| crystal | space group | case | theory | remark | net spin moment (charge +6) [μB] |
|---|---|---|---|---|---|
| monoclinic HfO2 | P21/c | S on O's site | HSE06 hybrid DFT | the host may rearrange around S_O(+6); S_O(+6) may not be converged | 0 |